DFT results

TaVCu6Zn4 (I4/mmm), at 10 GPa | DFT-r2SCAN | softest optical mode frequency at q = 0 (negative if unstable) 97.34 1/cm